Computed values

## initially bare Si0.5Ge0.5(100), with buckled dimers (p(2×2)), after adsorbing 1.6 O per nm², reaction H2O(g) → O(surface) + H2(g), 1.23 nm² cell
RPBE//r²SCAN+rVV10 results
remark: r2SCAN+rVV10 missed its lab check on metals; a rebuilt layer, which a real surface needn't reach; one random arrangement of the alloy
integral reaction energy at this coverage, averaged from zero coverage: -0.82 eV

## Cl/Co(0001) with 14.3 Cl atoms nm⁻² adsorbed on the originally clean surface, reaction 1/2 Cl2(g) → Cl(surface), 0.63 nm² surface cell
RPBE//r²SCAN+rVV10 results
remark: r2SCAN+rVV10 missed its lab check; a rebuilt layer, which a real surface needn't reach
integral reaction energy at this coverage, averaged from zero coverage: -1.08 eV
average reaction energy from 9.5 per nm² to this coverage: -0.46 eV

## H adsorbed on clean GaN(10$\bar{1}$0), coverage 6.1 nm⁻², reaction 1/2 H2(g) → H(surface), 0.99 nm² surface cell
RPA@PBEsol//r²SCAN+rVV10 results
remark: not checked against measurements
integral reaction energy at this coverage, averaged from zero coverage: -0.89 eV

## C(100)-(2×1):H diamond, one H per dimer atom, loaded with 3.0 adsorbed HCl per nm², reaction HCl(g) → HCl(surface, split or whole), 1.01 nm² surface cell
rev-vdW-DF2//r²SCAN+rVV10 results
remark: r2SCAN+rVV10 missed its lab check on metals; a rebuilt layer, which a real surface needn't reach
integral reaction energy at this coverage, averaged from zero coverage: 0.17 eV
average reaction energy from 2.0 per nm² to this coverage: -0.26 eV

## fluorinated anatase TiO2(001), with 4.7 terminal F per nm², after adsorbing 0.8 HF per nm², reaction HF(g) → HF(surface, split or whole), 1.28 nm² cell
HSE06//r²SCAN+rVV10 results
remark: not checked against measurements; a rebuilt layer, which a real surface needn't reach
integral reaction energy at this coverage, averaged from zero coverage: -0.69 eV

## initially bare Mo(211), after adsorbing 6.2 S per nm², reaction H2S(g) → S(surface) + H2(g), 0.97 nm² cell
r²SCAN+rVV10 results
remark: this method missed its lab check; r2SCAN+rVV10's magnetism here may be an artefact
integral reaction energy at this coverage, averaged from zero coverage: -2.88 eV

## S adsorbed on clean ZrN(100), coverage 7.2 nm⁻², reaction 1/2 S2(g) → S(surface), 0.84 nm² surface cell
rev-vdW-DF2//r²SCAN+rVV10 results
remark: not checked against measurements; a rebuilt layer, which a real surface needn't reach; the slab may be too thin
integral reaction energy at this coverage, averaged from zero coverage: -2.23 eV
average reaction energy from 4.8 per nm² to this coverage: -2.47 eV

## initially bare Au(111), after adsorbing 27.5 O per nm², reaction 1/2 O2(g) → O(surface), 0.87 nm² cell
r²SCAN+rVV10 results
remark: this method missed its lab check; a rebuilt layer, which a real surface needn't reach
integral reaction energy at this coverage, averaged from zero coverage: -0.14 eV
average reaction energy from 20.6 per nm² to this coverage: -0.01 eV

## α-quartz SiO$_2$(0001), geminal silanol coverage 9.7 nm⁻², after Cl replacement of 9.7 nm⁻² OH, reaction OH(surface) + HCl(g) → Cl(surface) + H2O(g), 1.44 nm² surface cell
RPBE//r²SCAN+rVV10 results
remark: not checked against measurements; a rebuilt layer, which a real surface needn't reach
integral reaction energy at this coverage, averaged from zero coverage: 0.37 eV
average reaction energy from 6.3 per nm² to this coverage: 0.37 eV

## initially bare α-MoO3(010), after replacing 0.8 O per nm² by S, reaction O(surface) + 1/2 S2(g) → S(surface) + 1/2 O2(g), 1.29 nm² cell
rev-vdW-DF2//r²SCAN+rVV10 results
remark: not checked against measurements; the slab may be too thin
integral reaction energy at this coverage, averaged from zero coverage: 1.52 eV

## originally adsorbate-free Ge(100) with buckled dimer rows in p(2×2) order, with 9.4 I nm⁻² added by adsorption, reaction 1/2 I2(g) → I(surface), 1.28 nm² surface cell
rev-vdW-DF2//r²SCAN+rVV10 results
remark: r2SCAN+rVV10 missed its lab check on metals; a rebuilt layer, which a real surface needn't reach
integral reaction energy at this coverage, averaged from zero coverage: -1.05 eV
average reaction energy from 7.8 per nm² to this coverage: -0.51 eV

## initially bare Si(111), with adatoms and rest atoms (2×2), after adsorbing 5.2 Br per nm², reaction 1/2 Br2(g) → Br(surface), 1.53 nm² cell
rev-vdW-DF2//r²SCAN+rVV10 results
remark: r2SCAN+rVV10 missed its lab check on metals; a rebuilt layer, which a real surface needn't reach
integral reaction energy at this coverage, averaged from zero coverage: -2.19 eV
average reaction energy from 3.9 per nm² to this coverage: -2.13 eV